Calculated properties

the (110) Ir8Cu surface [I4/mmm, no. 139] (17.2 Å film) was studied in DFT-r2SCAN, where its vacuum work function equals 5.64 eV.

Iridium at the bismuth position in rhombohedral TaBiBa2O6 (1 in 4) was studied in optB88-vdW (remark: doubtful: it includes the strain energy of another functional's geometry), where its ΔE_sub equals 2.27 eV.

Within r2SCAN+D4, SrZn2Al5 [Immm, no. 71] is found to have a heat of formation of -0.16 eV per atom.

A V_Mo^0 center in NbW5Mo2 [C2/m, no. 12] (24-atom cell, from the pure elements) was studied in DFT-r2SCAN, where its energy of formation equals 3.90 eV.

the (010) Ni3Sb2As2 surface [P21/c, no. 14] (12.7 Å film) was studied in r2SCAN+rVV10, where its γ_surf equals 1.07 J/m2.

Within r2SCAN+SOC, a sheet of GeSbTe3 (remark: doubtful) is found to have a vacuum work function of 4.97 eV.

Within r2SCAN+SOC, the (100) surface of TaNb2C3 [P4/nmm] (4.7 Å film) is found to have a mean density of states in a window of roughly ±0.2 eV centred on EF of 0.561 states/eV per atom.

Within r2SCAN+SOC, the (10-10) MgPd3Cu2 surface [P-3m1, no. 164] (14.7 Å film) is found to have a vacuum work function of 4.56 eV.

Within r2SCAN+SOC, Sc5TiAs6 [C2/m, no. 12] (remark: doubtful: it includes the strain energy of another functional's geometry) is found to have a heat of formation of -1.51 eV per atom.

IrRu3O8 [Immm, no. 71] was studied in DFT-r2SCAN, where its heat of formation equals -1.14 eV per atom.

the (101) Ta5W4Cu surface [P4/mmm, no. 123] (12.6 Å film) was studied in DFT-HSE06, where its vacuum work function equals 3.90 eV.

Within DFT-PBEsol, the (11-20) SrCaNCl surface [R3m, no. 160] (3.7 Å film) is found to have a CBM depth below vacuum of 1.60 eV.

Within r2SCAN+SOC, a neutral Ir vacancy in SrRu2IrGa4 [R-3m] (32-atom cell) is found to have a mean density of states in a window of roughly ±0.4 eV centred on EF of 0.503 states/eV per atom.

Within r2SCAN+D4+SOC, BaZnGa [Pnma, no. 62] (remark: doubtful: it includes the strain energy of another functional's geometry) is found to have a heat of formation of -0.34 eV per atom.

the (010) ordered Hg0.2Zn0.8S0.4Te0.6 surface [Cm, no. 8] (6.2 Å film) was studied in DFT-HSE06, where its computed direct gap Eg,dir equals 2.483 eV.

An As_Si center (site 2 of 2) in YSi3 [I4/mmm, no. 139] (1 in 24) was studied in DFT-r2SCAN, where its mean density of states in a window of roughly ±0.4 eV centred on EF equals 0.342 states/eV per atom.

Within r2SCAN+D3(BJ), a neutral Pt vacancy (next to 3 Se and 3 Te) in TiPt2Se3Te3 [P3m1] (36-atom cell) (remark: doubtful) is found to have a mean density of states in a window of roughly ±0.4 eV centred on EF of 0.436 states/eV per atom and a largest on-site spin moment of 0.490 Bohr magnetons.

Within r2SCAN+rVV10, the (010) ordered Mg0.25Cd0.5Zn0.25O surface [C2/m, no. 12] (4.7 Å film) is found to have a vacuum work function of 4.71 eV.

Within DFT-HSE06, ordered Ga0.5Al0.5P0.5As0.5 [P3m1, no. 156] is found to have a computed energy gap of 1.95 eV.

Within DFT-HSE06, the (10-11) Nb6Ru7 surface [R-3m, no. 166] (8.7 Å film) is found to have a mean density of states in a window of roughly ±0.2 eV centred on EF of 0.612 states/eV per atom.

Within HSEsol, a Ge_P center (8-fold site) in Sr3Cd2P4 [C2/m, no. 12] (1 in 16) (remark: doubtful) is found to have a total spin magnetic moment of the cell of 0.500 Bohr magnetons and a largest on-site spin moment of 0.052 Bohr magnetons.

Within DFT-HSE06, a neutral Hf vacancy (site 1 of 2) in Hf2TaNb3N6 [P3m1] (48-atom cell, from the pure elements) (remark: doubtful: it includes the strain energy of another functional's geometry) is found to have an energy of formation of 2.64 eV.

Within DFT-r2SCAN, the (11-20) Cu2SnP2 surface [P-3m1, no. 164] (5.7 Å film) is found to have a mean density of states in a window of roughly ±0.2 eV centred on EF of 0.543 states/eV per atom.

Ba2Cd2SeS3O16 [P1] was studied in DFT-r2SCAN (remark: doubtful), where its harmonic mean of the directional hole effective masses equals 3.528 m_e.

A Zn_Al center (11-fold site) in MgPtAl5 [P4/mmm, no. 123] (1 in 20) was studied in DFT-PBEsol, where its mean density of states in a window of roughly ±0.4 eV centred on EF equals 0.342 states/eV per atom.

the (100) SrInP surface [P4/nmm, no. 129] (6.4 Å film) was studied in TM, where its vacuum work function equals 3.65 eV.

Within r2SCAN+SOC, a V_Cu^0 center (site 2 of 2) in Ti2RhPtCu2Al2 [P-4m2, no. 115] (32-atom cell, from the pure elements) is found to have an energy of formation of 0.41 eV.

Experiment gives undoped MgSe (zincblende, F-43m) a band gap of 4.0 eV. Cl substituting for Se in rock-salt MgSe [Fm-3m] (1 in 27) was studied in DFT-r2SCAN, where its computed width of the largest electronic gap close to EF equals 2.516 eV and its computed HOMO-LUMO energy gap ΔEHL equals 0.000 eV.

When ErNiAl (P-62m) is measured, the saturation moment per atom is 2.47 μB (Fe2P type, extrapolated from fields up to 20 kOe). ErNiAl [P-62m] was studied in BEEF-vdW, where its net spin moment equals 0.85 μB per atom.

Within DFT-r2SCAN, a Zn_Ga center in H3GaNF3 [C2, no. 5] (1 in 6) is found to have a computed width of the largest electronic gap close to EF of 5.199 eV and a computed HOMO-LUMO energy gap ΔEHL of 0.875 eV.

Within DFT-HSE06, a B_Hg center in zinc-blende mercuric selenide (12.5% B) is found to have a computed HOMO-LUMO energy gap ΔEHL of 0.000 eV.

A Si_As center in U2AsN2 [P-3m1, no. 164] (25% Si) was studied in AM05, where its mean density of states in a window of roughly ±0.4 eV centred on EF equals 1.698 states/eV per atom, its spin polarization near the Fermi level equals 47.22 %, its total spin magnetic moment of the cell equals 8.963 Bohr magnetons and its largest on-site spin moment equals 1.194 Bohr magnetons.